{"compound": "CmPd3", "system": "film with its surfaces parallel to the (111) planes, ~7 Å thick", "method": "HISS", "remark": "not the ground state", "magnetization M [μ_B/atom]": 1.80}
{"compound": "Pr2CuO4", "space_group": "No. 139", "method": "HSE", "magnetization M [μ_B/atom]": 0.53}